rev-vdW-DF2 run on GeBi2Te4 (R-3m, no. 166), 2D form, 1 monolayer finished: mean distance to the nearest neighbour = 3.038 Å, height between the outermost atoms = 11.07 Å, lattice constant a = 4.334 Å
PBE+D3(BJ) run on Sc5Cl8 (C2/m), sheet, 2 layers finished: mean distance to the nearest neighbour = 2.530 Å, height between the outermost atoms = 12.01 Å, mean spacing of the layers = 6.664 Å
DFT (PBEsol) run on Bi4Te2Se (11-20) (R-3m, no. 166), film 8.8 angstroms in thickness finished: mean distance to the nearest neighbour = 2.907 Å, distance between the film's outermost nuclei = 6.421 Å, shortest distance between two atoms = 2.768 Å
DFT (PBE) run on fcc cobalt (110), film 9.8 angstroms in thickness (remark: doubtful) finished: mean distance to the nearest neighbour = 2.361 Å, distance between the film's outermost nuclei = 8.308 Å, shortest distance between two atoms = 2.332 Å
PBE+D3(BJ) run on TaSe2 (P63/mmc), sheet, 1 layer finished: mean distance to the nearest neighbour = 2.600 Å, height between the outermost atoms = 3.360 Å, lattice constant a = 3.437 Å
DFT (PBE) run on CsKPtCl3Br3 (R3m), (11-20) surface, 3.7 Å film finished: mean distance to the nearest neighbour = 2.618 Å, distance between the film's outermost nuclei = 3.520 Å, shortest distance between two atoms = 2.367 Å
DFT (PBEsol) run on TiNbO4 (010) (Cmmm, no. 65), film 13.5 angstroms in thickness finished: mean distance to the nearest neighbour = 1.943 Å, distance between the film's outermost nuclei = 12.83 Å, shortest distance between two atoms = 1.816 Å
DFT (PBE) run on Pb4SnSe5 (100) (I4/mmm, no. 139), film 4.4 angstroms in thickness finished: mean distance to the nearest neighbour = 2.840 Å, distance between the film's outermost nuclei = 2.097 Å, shortest distance between two atoms = 2.800 Å
DFT (PBEsol) run on Ti2SiGe (010) (P21/m, no. 11), film 9.1 angstroms in thickness finished: mean distance to the nearest neighbour = 2.484 Å, distance between the film's outermost nuclei = 7.712 Å, shortest distance between two atoms = 2.364 Å
DFT (PBE) run on TiPtGe2 (010) (Pmc21, no. 26), film 12.9 angstroms in thickness finished: mean distance to the nearest neighbour = 2.553 Å, distance between the film's outermost nuclei = 11.27 Å, shortest distance between two atoms = 2.474 Å
DFT (r2SCAN) run on TlBS3 (010) (P21/c, no. 14), film 11.8 angstroms in thickness finished: mean distance to the nearest neighbour = 2.158 Å, distance between the film's outermost nuclei = 9.704 Å, shortest distance between two atoms = 1.900 Å
DFT (PBEsol) run on CoNiSi4 (001) (C2/m, no. 12), film 6.4 angstroms in thickness finished: mean distance to the nearest neighbour = 2.281 Å, distance between the film's outermost nuclei = 5.363 Å, shortest distance between two atoms = 2.247 Å